Computed values

Crystal; Symmetry; Case; Theory; Remark; Result
Ti₂NbHfO₈; Cmmm, no. 65; -; DFT-PBEsol; -; "D(E) averaged from about 0.4 eV below to about 0.4 eV above EF 0.475 states/eV per atom; spin polarisation of the electronic states near the Fermi level 26.49 %; Hill-averaged shear modulus GH 100.5 GPa; polycrystalline Young's modulus (Hill) 262.2 GPa; maximum local spin moment 0.203 Bohr magnetons; ν (Hill average) 0.305"
TaVCSi; P3̄m1, no. 164; Taᵢ[0], supercell size: 32 atoms; MS0; -; D(E) averaged from about 0.4 eV below to about 0.4 eV above EF 0.432 states/eV per atom
ζ′-SnAu₅; -; In_Au (next to 10 Au and 2 Sn), 1-in-20 replacement; DFT-r2SCAN; doubtful; D(E) averaged from about 0.4 eV below to about 0.4 eV above EF 0.237 states/eV per atom
MgLa2RhO6; P21/c; -; DFT-PBEsol; -; "D(E) averaged from about 0.4 eV below to about 0.4 eV above EF 0.507 states/eV per atom; spin polarisation of the electronic states near the Fermi level -34.69 %; maximum local spin moment 0.497 Bohr magnetons"